{"compound": "tetragonal Mg₂SrH₆", "space_group": "P4/mmm", "system": "under an applied pressure of 8 GPa", "method": "DFT-r2SCAN", "remark": "doubtful: two programs disagree under PBEsol", "minimum optical phonon frequency ω_min at the Γ point (imaginary modes negative) [1/cm]": 160.7}
{"compound": "SrHfV2O8", "space_group": "P-3m1", "method": "DFT-r2SCAN", "minimum optical phonon frequency ω_min at the Γ point (imaginary modes negative) [1/cm]": -49.98, "mean clamped-ion dielectric constant": 3.679, "n_avg (long-wavelength limit, mean over directions)": 1.918, "birefringence Δn (n_e − n_o)": -0.082}
{"compound": "LiZrRhPb", "space_group": "F-43m", "method": "DFT-PBEsol", "minimum optical phonon frequency ω_min at the Γ point (imaginary modes negative) [1/cm]": 148.2, "mean clamped-ion dielectric constant": 19.57, "n_avg (long-wavelength limit, mean over directions)": 4.423, "birefringence Δn (n_e − n_o)": 0.000}
{"compound": "trigonal GeSiC", "space_group": "P3m1", "method": "DFT-r2SCAN", "minimum optical phonon frequency ω_min at the Γ point (imaginary modes negative) [1/cm]": 93.94}
{"compound": "Ca2H2BrI", "space_group": "P4mm", "method": "DFT (LDA)", "minimum optical phonon frequency ω_min at the Γ point (imaginary modes negative) [1/cm]": 76.57, "mean clamped-ion dielectric constant": 4.789, "n_avg (long-wavelength limit, mean over directions)": 2.188, "birefringence Δn (n_e − n_o)": 0.002}
{"compound": "cubic AlIrRuHf", "space_group": "F4̄3m", "method": "DFT-HSE06", "minimum optical phonon frequency ω_min at the Γ point (imaginary modes negative) [1/cm]": 179.8}
{"compound": "B2 CuPd", "system": "(111) biaxial strain, ε = -0.5%", "method": "DFT-PBEsol", "minimum optical phonon frequency ω_min at the Γ point (imaginary modes negative) [1/cm]": 220.5}
{"compound": "cubic ZnV₆Sb", "space_group": "Pm3̄", "method": "DFT-PBEsol", "minimum optical phonon frequency ω_min at the Γ point (imaginary modes negative) [1/cm]": 108.3}
{"compound": "cubic CuPd₂In", "space_group": "Fm3̄m", "method": "DFT-PBEsol", "minimum optical phonon frequency ω_min at the Γ point (imaginary modes negative) [1/cm]": 132.1}
{"compound": "yuanjiangite (SnAu)", "system": "uniaxial [112̄0] strain of +1%", "method": "PET-OMat-S (machine-learned potential)", "minimum optical phonon frequency ω_min at the Γ point (imaginary modes negative) [1/cm]": 42.47}
{"compound": "Sn3S5Se", "space_group": "P31m", "system": "+1.5% biaxial strain in the (0001) plane", "method": "PET-OMAD-S+D3(BJ) (machine-learned potential)", "minimum optical phonon frequency ω_min at the Γ point (imaginary modes negative) [1/cm]": 64.32}
{"compound": "CaInSiH", "space_group": "P3m1", "system": "on the lattice of CaInGeH", "method": "DFT-r2SCAN", "minimum optical phonon frequency ω_min at the Γ point (imaginary modes negative) [1/cm]": 117.0}
{"compound": "tetragonal MgCdO₂", "space_group": "P4/mmm", "method": "DFT-PBEsol", "minimum optical phonon frequency ω_min at the Γ point (imaginary modes negative) [1/cm]": 133.6}
{"compound": "Rb2InLaI6", "space_group": "R3", "system": "at 1 GPa", "method": "MACE-MPA-0+D3(BJ) (machine-learned potential)", "remark": "doubtful: it relaxed to a cell whose proportions differ from the given one's by over 8%", "minimum optical phonon frequency ω_min at the Γ point (imaginary modes negative) [1/cm]": 20.02}
{"compound": "cubic InCu₄Lu", "space_group": "F4̄3m", "system": "(001) biaxial strain, ε = +3.6%", "method": "DFT-r2SCAN", "minimum optical phonon frequency ω_min at the Γ point (imaginary modes negative) [1/cm]": 98.68}
{"compound": "hexagonal Ag₃Nb₄", "space_group": "P6/mmm", "method": "DFT-r2SCAN", "minimum optical phonon frequency ω_min at the Γ point (imaginary modes negative) [1/cm]": 84.43}